First-principles data

K₂PtBr₄ (P4/mmm), +1% biaxial strain in the (001) plane by LAK => E_strained − E_unstrained 0.602 meV/atom, mean in-plane normal stress in the tension-positive convention 0.344 GPa
zinc-blende InP (F-43m), -3% uniaxial strain along [001] by CHGNet 0.3.0 (machine-learned potential) => E_strained − E_unstrained 1.234 meV/atom, applied uniaxial stress (σ > 0 for tension) -0.453 GPa
rocksalt PbSe (Fm3̄m), -1% biaxial strain in the (111) plane by PET-MAD-S 1.6 (machine-learned potential) => E_strained − E_unstrained 0.975 meV/atom, mean in-plane normal stress in the tension-positive convention -0.550 GPa
GaBAsSb (R3m), +2.4% biaxial strain in the (0001) plane by MACE-MPA-0 (machine-learned potential) => E_strained − E_unstrained 10.67 meV/atom, mean in-plane normal stress in the tension-positive convention 3.255 GPa
fcc Pd, -1% biaxial strain in the (001) plane by GFN1-xTB (tight binding) => E_strained − E_unstrained -0.146 meV/atom, mean in-plane normal stress in the tension-positive convention -0.155 GPa
rock-salt TiC (Fm-3m), +0.8% biaxial strain in the (110) plane by MEAM (force field) => E_strained − E_unstrained 2.094 meV/atom, mean in-plane normal stress in the tension-positive convention 3.847 GPa
SiSn (P-6m2), -0.8% biaxial strain in the (0001) plane by LDA => E_strained − E_unstrained 1.664 meV/atom, mean in-plane normal stress in the tension-positive convention -1.289 GPa
SrGaGeH (P3m1), +1.5% biaxial strain in the (0001) plane, other dimensions held by LDA => E_strained − E_unstrained 4.528 meV/atom, mean in-plane normal stress in the tension-positive convention 2.536 GPa
rocksalt BaSe (Fm3̄m), +2% biaxial strain in the (001) plane, other dimensions held by PBE => E_strained − E_unstrained 7.966 meV/atom, mean in-plane normal stress in the tension-positive convention 1.589 GPa
cassiterite (SnO₂), +1.5% biaxial strain in the (001) plane by rigid-ion Morse (force field) => E_strained − E_unstrained 6.707 meV/atom, mean in-plane normal stress in the tension-positive convention 5.828 GPa
ordered AlP₀.₅Sb₀.₅ (P4̄m2), +1.2% uniaxial strain along [110] by PBEsol => E_strained − E_unstrained 0.722 meV/atom, applied uniaxial stress (σ > 0 for tension) 0.815 GPa
ordered Ge₀.₅Si₀.₅C (P4̄m2), -2% biaxial strain in the (100) plane by GFN1-xTB (tight binding) => E_strained − E_unstrained 12.65 meV/atom, mean in-plane normal stress in the tension-positive convention -8.821 GPa
rock-salt NaF (Fm-3m), +2% uniaxial strain along [111], other dimensions held by r²SCAN+D3(BJ) => E_strained − E_unstrained 1.035 meV/atom, applied uniaxial stress (σ > 0 for tension) 1.794 GPa
KZnAs (P6₃/mmc), +1% uniaxial strain along [0001] by PET-OMat-S (machine-learned potential) => E_strained − E_unstrained 0.330 meV/atom, applied uniaxial stress (σ > 0 for tension) 0.366 GPa
Al₂NP (R3m), -0.8% biaxial strain in the (0001) plane by PET-MAD-S 1.6+D3(BJ) (machine-learned potential) => E_strained − E_unstrained 1.359 meV/atom, mean in-plane normal stress in the tension-positive convention -1.873 GPa
rutile-type SiO₂, -1% uniaxial strain along [100] by RPBE+D3 => E_strained − E_unstrained 0.843 meV/atom, applied uniaxial stress (σ > 0 for tension) -3.004 GPa
full-Heusler LiPd₂Ge, -1% uniaxial strain along [001] by PET-MAD-S 1.6 (machine-learned potential) => E_strained − E_unstrained -0.027 meV/atom, applied uniaxial stress (σ > 0 for tension) 0.085 GPa
cubic perovskite CsCdF3 (Pm-3m), -1% biaxial strain in the (001) plane by PBEsol => E_strained − E_unstrained 1.463 meV/atom, mean in-plane normal stress in the tension-positive convention -1.296 GPa
anti-La2O3-type Mg₃Sb₂, +1.5% biaxial strain in the (0001) plane by PBE => E_strained − E_unstrained 3.469 meV/atom, mean in-plane normal stress in the tension-positive convention 1.310 GPa
AlB₂N₂P (P3m1), +0.75% biaxial strain in the (0001) plane by PBEsol => E_strained − E_unstrained 1.462 meV/atom, mean in-plane normal stress in the tension-positive convention 3.412 GPa
zincblende BN, +3.6% uniaxial strain along [001], other dimensions held by PBEsol => E_strained − E_unstrained 18.14 meV/atom, applied uniaxial stress (σ > 0 for tension) 27.39 GPa
ordered Sc₀.₅Ga₀.₅N (P3m1), -2% biaxial strain in the (0001) plane by MACE-MPA-0 (machine-learned potential) => E_strained − E_unstrained 6.492 meV/atom, mean in-plane normal stress in the tension-positive convention -4.219 GPa
CsCl-type RhAl, -1.5% uniaxial strain along [111] by PET-OMAD-S (machine-learned potential) => E_strained − E_unstrained 2.756 meV/atom, applied uniaxial stress (σ > 0 for tension) -4.582 GPa
hexagonal Na₃P (P6₃/mmc), -2% biaxial strain in the (0001) plane by r2SCAN => E_strained − E_unstrained 4.706 meV/atom, mean in-plane normal stress in the tension-positive convention -1.668 GPa
B₃N₂P (I4̄m2), -2% biaxial strain in the (100) plane by GFN1-xTB (tight binding) => E_strained − E_unstrained 14.12 meV/atom, mean in-plane normal stress in the tension-positive convention -14.95 GPa
NaNCO (R3m), +2% biaxial strain in the (11-20) plane, other dimensions held by AM05 => E_strained − E_unstrained 1.761 meV/atom, mean in-plane normal stress in the tension-positive convention 1.262 GPa
GaAlPSb (Pmm2), -2.4% uniaxial strain along [010] by TPSS => E_strained − E_unstrained 5.070 meV/atom, applied uniaxial stress (σ > 0 for tension) -2.603 GPa
B2 ScAg, +3% uniaxial strain along [001], other dimensions held by PET-OMAD-S (machine-learned potential) => E_strained − E_unstrained 5.455 meV/atom, applied uniaxial stress (σ > 0 for tension) 2.945 GPa
In (I4/mmm), -1.2% uniaxial strain along [100] by PBEsol (remark: doubtful: the k-mesh, or the interpolation on it, may be too coarse) => E_strained − E_unstrained -0.331 meV/atom, applied uniaxial stress (σ > 0 for tension) -0.164 GPa
zincblende CdS (F4̄3m), +2.4% uniaxial strain along [111] by Stillinger-Weber (force field) => E_strained − E_unstrained 4.886 meV/atom, applied uniaxial stress (σ > 0 for tension) 2.623 GPa
ZnGeN2 (R-3m), -3.6% biaxial strain in the (0001) plane by PBEsol+D3 => E_strained − E_unstrained 47.59 meV/atom, mean in-plane normal stress in the tension-positive convention -23.64 GPa
ordered In₀.₅Ga₀.₅N (R3m), +3.6% uniaxial strain along [0001], other dimensions held by PBEsol => E_strained − E_unstrained 16.16 meV/atom, applied uniaxial stress (σ > 0 for tension) 10.69 GPa